Computed values

When Mg6SSe5 (space group Cm) is calculated with DFT (PBE), the m_e* is 0.21 m_0.
When trigonal ordered In0.5Al0.5P0.5As0.5 (space group P3m1) (-2.4% biaxial strain in the (0001) plane) is calculated with DFT (PBE), the strain energy is 12.84 meV atom⁻¹ and the average in-plane stress (tensile positive) is -3.547 GPa.
We ran DFT (PBEsol) on Ta3Ag (space group P2/m) (on the lattice of Mo3Ag) and found that its density of states within about 0.2 eV of the Fermi energy is 0.784 states/eV per atom and its Fermi-surface average of v_F is 3.811 10⁵ m/s.
We ran DFT (PBEsol) on rhombohedral ordered CdSe0.5Te0.5 (space group R3m) and found that its mean atomic volume is 30.9 Å3/atom.